missing O atom with H added, near the boundary of amorphous La₂O₃ on amorphous SiO₂ (distance from interface 1 into the amorphous La₂O₃: 0.5 Å) was studied in TASK (remark: one site in one model; shallow levels aren't counted; the passivant doesn't stay bonded at the defect; a nearby site is lower; a lower state of another sort isn't counted; includes a wider rearrangement of the stack), where its stable charge with the Fermi level at the VBM of amorphous La2O3 equals 3 e and its stable charge with the Fermi level at the CBM of amorphous La2O3 equals -1 e.